Simulation summary

When the (100) surface plane of orthorhombic ScAu₃ intermetallic (No. 59) (thickness t = 7.2 Å) is calculated with PBEsol, the density of states within about 0.2 eV of the Fermi energy is 0.379 states/eV per atom.
When MoRu2Ni2 (I4mm) is calculated with PBEsol, the density of states within about 0.2 eV of the Fermi energy is 1.176 states/eV per atom, the Hill shear modulus is 121.7 GPa, the modulus of elasticity (Hill average) is 318.9 GPa, the C11 is 449.0 GPa, the C12 is 174.3 GPa and the C13 is 229.1 GPa.
We ran rev-vdW-DF2 on the (112̄0) surface plane of trigonal HfZrSbAs (No. 164) (thickness t = 9.7 Å) and found that its density of states within about 0.2 eV of the Fermi energy is 0.512 states/eV per atom.
When the (101̄0) surface plane of trigonal Cu₂SnBi intermetallic (No. 164) (thickness t = 3.7 Å) is calculated with PBEsol, the density of states within about 0.2 eV of the Fermi energy is 0.475 states/eV per atom.
When the (101) surface plane of tetragonal Zr₄PdAg intermetallic (No. 123) (thickness t = 12.6 Å) is calculated with r2SCAN, the density of states within about 0.2 eV of the Fermi energy is 0.799 states/eV per atom.
When the (110) surface plane of cubic ScAu₂Al intermetallic (No. 225) (thickness t = 9.2 Å) is calculated with r2SCAN, the density of states within about 0.2 eV of the Fermi energy is 0.456 states/eV per atom.
We ran HSE06 on the (100) surface plane of tetragonal TaNb₂Mo₅ intermetallic (No. 139) (thickness t = 6.7 Å) and found that its density of states within about 0.2 eV of the Fermi energy is 0.891 states/eV per atom.
When trigonal cesium sodium mercury fluoride (CsNaHgF₆) (No. 149) is calculated with PBEsol, the density of states within about 0.2 eV of the Fermi energy is 1.203 states/eV per atom.
When Nb2MoGe6 (C222) is calculated with HSE06, the density of states within about 0.2 eV of the Fermi energy is 0.225 states/eV per atom.
We ran r²SCAN+D3(BJ)-ATM on the (110) surface plane of tetragonal Sc₅As₄Se (No. 87) (thickness t = 6.0 Å) and found that its density of states within about 0.2 eV of the Fermi energy is 0.386 states/eV per atom.
We ran HSE06 on NbRuNiAl (I-4m2) and found that its density of states within about 0.2 eV of the Fermi energy is 0.125 states/eV per atom.
We ran LDA on a sheet of Ti2VSn2S10 (C2/m) (2 layers) and found that its density of states within about 0.2 eV of the Fermi energy is 0.342 states/eV per atom, its spin polarization ratio near the Fermi energy is 79.00 % and its max. atomic spin moment ms is 0.939 μB.
We ran HSE06 on the (100) surface of Ca2Pt2Sn (Immm) (4.4 Å film) and found that its density of states within about 0.2 eV of the Fermi energy is 0.592 states/eV per atom.
When the (001) surface plane of monoclinic Pt₂Ag₅ intermetallic (No. 12) (thickness t = 12.4 Å) is calculated with r2SCAN, the density of states within about 0.2 eV of the Fermi energy is 0.340 states/eV per atom.
We ran r²SCAN+D3(BJ)+SOC on the (0001) surface plane of rhombohedral ScIr₂Ga₄ intermetallic (No. 166) (thickness t = 13.8 Å) and found that its density of states within about 0.2 eV of the Fermi energy is 0.490 states/eV per atom.
We ran r²SCAN+rVV10 on a 2D form of trigonal VTaCSe₂ (No. 156) (2 layers thick) and found that its density of states within about 0.2 eV of the Fermi energy is 0.218 states/eV per atom.